RPBE ΔSCF on r2SCAN+rVV10 geometries gives an O atom (bonded to C and Al, and to Cu of the surface) of intact adsorbed AlMe2(OiPr) on pristine copper (111) substrate (coverage 0.67 per nm²) (remark: its lab check passed, but had no case like this) an E_B(O 1s) (E_F = 0, calibrated to one experimental line) of 530.86 eV.

r2SCAN gives an In atom (with a share of the trapped electrons; neighbours O at 2.17, 2.20 and 2.29 Å; nearest metal In at 2.92 Å; 4.08 Å from the defect) at an O vacancy holding one H (charge -1; as H on metal; the missing O was bonded to 2 In and 2 Ga; nearest metals Ga at 1.8 Å, In at 2.4 Å, Ga at 2.5 Å, In at 3.1 Å and In at 3.3 Å) in non-crystalline In–Ga–Zn oxide with [In]:[Ga]:[Zn] = 2:3:1 (remark: not checked against measurements; a learned potential made the glass; it may ionize in a larger cell; metals trap two of the electrons, and in HSE06 such forms are almost never as stable as charge +1; without the cell's charged background, about 0.2 eV higher per unit of positive charge; with the core hole its sign may differ) an In 1s binding energy shift in the initial-state approximation, relative to the In mean in the pristine film of 0.11 eV and an initial-state contribution to the In 1s binding energy shift, referenced to the same atom with no defect present of -0.55 eV.

r2SCAN on r2SCAN+rVV10 geometries gives a Cl atom (in Cl4W; bonded to W, and to 2 Ru of the surface; Cl-W 2.57 Å, Cl-surface Ru 2.51 to 2.62 Å) of reacted WCl6 (split into Cl4W (on O and Ru) and 2 × Cl (on Ru)) on Ru(0001) surface with a 1/4 ML p(2×2) oxygen adlayer in hcp hollow sites (coverage 0.99 per nm²) (remark: other products may be lower) a Cl Bader charge (ground state) of -0.50 e, a Bader charge on Cl in the core-hole state, including the charge of the hole of -0.02 e and a number of electrons gained by the adsorbate on core-hole formation from Bader analysis, which overestimates the charge transfer of 0.68.

r2SCAN predicts that one Ar atom captured by the Al monovacancy in tetragonal Al1 Ti1 (P4/mmm) (Ar next to 4 Ti and 4 Al) (remark: run without spin, though r2SCAN would give the crystal moments; rough, from a coarse k-mesh) has a V_rel of 9.4 Å^3.